Computed values

Zn3TeSe2 (Cc), Bi on Te's site
functional: the study of a defect (r2SCAN+rVV10, along one configuration coordinate)
full width at half maximum of the defect emission at 300 K: 0.30 eV
Huang-Rhys factor of the defect: 14.5